- hexagonal wurtzite CdS (P6₃mc) containing 5.5×10²⁰ I per cm³ on S sites, 2.78% of them, periodically repeated neutral impurity, at the pure host's r2SCAN+rVV10 lattice constants, SOC not included: TASK on r²SCAN geometries (remark: not checked against measurements) Ω_cell × rms electron–dopant matrix element Mkk′ for k and k′ 0.47 Å⁻¹ apart at 0.85 eV from the band edge 61 eV Å³
- Se-substituted BP (F-43m, P-site dopant fraction 3.12%, dopant concentration 1.3×10²¹ cm⁻³), periodically repeated neutral dopants, lattice constants fixed at the undoped r2SCAN values, no SOC: LAK on r²SCAN geometries (remark: not checked against measurements) Ω_cell × rms electron–dopant matrix element Mkk′ for k and k′ 0.69 Å⁻¹ apart at 0.04 eV from the band edge 3 eV Å³
- Sb-doped InGaZnO4 (R3m, 11.1% of Zn sites substituted, 1.4×10²¹ cm⁻³), gallium and zinc occupying different crystal layers, neutral dopant superlattice, r2SCAN cell parameters of the undoped host, site symmetry m (Cs), SOC excluded: LAK on r²SCAN geometries (remark: not checked against measurements; another form is close in energy, and other methods may prefer it) Ω_cell × rms electron–dopant matrix element Mkk′ for k and k′ 0.73 Å⁻¹ apart at 1.51 eV from the band edge 150 eV Å³
- GaSb (space group F-43m) doped with 5.5×10²⁰ cm⁻³ Sc occupying 3.12% of the Ga sublattice, periodically repeated neutral impurity, at the pure host's r2SCAN+rVV10 lattice constants, SOC not included: LAK on r²SCAN geometries (remark: not checked against measurements) Ω_cell × rms electron–dopant matrix element Mkk′ for k and k′ 0.89 Å⁻¹ apart at 0.14 eV from the band edge 66 eV Å³
- Cl-doped rutile GeO2 (P42/mnm) with 3.12% of the O sites substituted (2.2×10²¹ cm⁻³), periodically repeated neutral dopants, lattice constants fixed at the undoped r2SCAN values, no SOC: TASK on r²SCAN geometries (remark: not checked against measurements) Ω_cell × rms electron–dopant matrix element Mkk′ for k and k′ 0.90 Å⁻¹ apart at 1.89 eV from the band edge 59 eV Å³
- oxygen-doped 2H-MoS2 (P63/mmc) at a doping level of 3.7×10²⁰ atoms/cm³ (1% S-site substitution), neutral dopants periodically arranged in the layered bulk, cell fixed to the undoped r2SCAN+rVV10 one, spin-orbit interaction omitted: TASK on r²SCAN+rVV10 geometries (remark: not checked against measurements) Ω_cell × rms electron–dopant matrix element Mkk′ for k and k′ 0.79 Å⁻¹ apart at 0.01 eV from the band edge 5 eV Å³
- GaSb (space group F-43m) doped with 5.5×10²⁰ cm⁻³ Tl occupying 3.12% of the Ga sublattice, periodically repeated neutral impurity, at the pure host's r2SCAN+rVV10 lattice constants, SOC not included: r²SCAN (remark: not checked against measurements) Ω_cell × rms electron–dopant matrix element Mkk′ for k and k′ 0.89 Å⁻¹ apart at 0.14 eV from the band edge 21 eV Å³
- InGaZnO4 (R3m) with La on 11.1% of the Ga sites (1.4×10²¹ cm⁻³), crystal with Ga and Zn in separate layers, periodic array of neutral dopants, at the undoped r2SCAN lattice, no spin-orbit coupling: r²SCAN (remark: not checked against measurements) Ω_cell × rms electron–dopant matrix element Mkk′ for k and k′ 0.73 Å⁻¹ apart at 1.51 eV from the band edge 55 eV Å³